## orthorhombic ScNiRu(101) (Imma, no. 74)
r2SCAN meta-GGA results
remark: on (101), S next to Ni and Sc, H to Ru and Sc
r2SCAN final-state (FS) energy of H2S split into neighbouring adsorbates: -3.20 eV

## triclinic Ni8GeSi7(1-11) (P-1, no. 2)
r2SCAN meta-GGA results
remark: on (1−11), S next to Ni and Si, H to Ni
r2SCAN final-state (FS) energy of H2S split into neighbouring adsorbates: -1.46 eV

## orthorhombic Pd3Pt4(017) (Immm, no. 71)
r2SCAN meta-GGA results
remark: on (017), S next to Pt, H to Pd and Pt
r2SCAN final-state (FS) energy of H2S split into neighbouring adsorbates: -1.81 eV

## orthorhombic Mg2MnPd5(041) (Pbam, no. 55)
r2SCAN meta-GGA results
remark: on (041), S next to Mg, Mn and Pd, H to Mn and Pd
r2SCAN final-state (FS) energy of H2S split into neighbouring adsorbates: -1.32 eV

## tetragonal Ca5Pd2Sb(001) (I4/mcm, no. 140)
r2SCAN meta-GGA results
remark: on the Sb side of (001), S next to Ca, H to Sb
r2SCAN final-state (FS) energy of H2S split into neighbouring adsorbates: -0.78 eV

## CrPd8 (I4/mmm), (301) surface
r2SCAN meta-GGA results
remark: on (301), S next to Cr and Pd, H to Pd
r2SCAN final-state (FS) energy of H2S split into neighbouring adsorbates: -1.94 eV

## WNi6Al (P4/mmm), (112) surface
r2SCAN meta-GGA results
remark: on (112), S next to Ni and W, H to Ni
r2SCAN final-state (FS) energy of H2S split into neighbouring adsorbates: -3.28 eV

## orthorhombic BaPd5Si2(001) (Immm, no. 71)
r2SCAN meta-GGA results
remark: on (001), S next to Ba and Pd, H to Pd
r2SCAN final-state (FS) energy of H2S split into neighbouring adsorbates: -1.86 eV

## tetragonal Pd3Ag(114) (I4/mmm, no. 139)
r2SCAN meta-GGA results
remark: on (114), S next to Pd, H to Ag and Pd
r2SCAN final-state (FS) energy of H2S split into neighbouring adsorbates: -1.42 eV

## hexagonal MgNi3B2(10-10) (P6_422, no. 181)
r2SCAN meta-GGA results
remark: on the MgNi side of (10−10), next to Mg and Ni
r2SCAN final-state (FS) energy of H2S split into neighbouring adsorbates: -2.29 eV

## tetragonal PuPd8(301) (I4/mmm, no. 139)
r2SCAN meta-GGA results
remark: on (301), S next to Pd and Pu, H to Pd
r2SCAN final-state (FS) energy of H2S split into neighbouring adsorbates: -1.65 eV

## hexagonal Sc2Ni3Ru(10-10) (P6_3/mmc, no. 194)
r2SCAN meta-GGA results
remark: on (10−10), S next to Ni and Sc, H to Ni and Ru
r2SCAN final-state (FS) energy of H2S split into neighbouring adsorbates: -2.53 eV

## orthorhombic LaPd2Ga(101) (Pnma, no. 62)
r2SCAN meta-GGA results
remark: on (101), S next to Ga and La, H to La and Pd
r2SCAN final-state (FS) energy of H2S split into neighbouring adsorbates: -1.81 eV

## orthorhombic Sc2Pt3Si5(121) (Ibam, no. 72)
r2SCAN meta-GGA results
remark: on (121), S next to Sc, H to Pt
r2SCAN final-state (FS) energy of H2S split into neighbouring adsorbates: -1.79 eV

## Sr3Pd7B2 (R-3m), (0001) surface
r2SCAN meta-GGA results
remark: on (0001), S next to Pd and Sr, H to Pd
r2SCAN final-state (FS) energy of H2S split into neighbouring adsorbates: -2.36 eV

## monoclinic ScMg5Pd6(001) (P2/m, no. 10)
r2SCAN meta-GGA results
remark: on (001), S next to Mg and Pd, H to Pd
r2SCAN final-state (FS) energy of H2S split into neighbouring adsorbates: -1.31 eV